DFT results

compound & system & theory & remark & ⁶⁷Zn quadrupolar coupling constant C_Q [MHz] \\
\hline
low-density non-crystalline InGaZnO$_{4}$ (mass density 5.24 g/cm³) & Zn atom (bonded to 3 O and 1 H; to 4 O without the defect; 1.76 Å from the defect) at an O vacancy holding one H (charge -1; as H on metal; the missing O was bonded to 1 In, 1 Ga and 1 Zn; nearest metals Ga at 1.8 Å, Zn at 2.1 Å, In at 2.3 Å, Zn at 2.9 Å and Zn at 3.2 Å) & LAK on r2SCAN geometries & such values missed their lab check; a learned potential made the glass; it may ionize in a larger cell; metals trap two of the electrons, and in HSE06 such forms are almost never as stable as charge +1 & 24.3 \\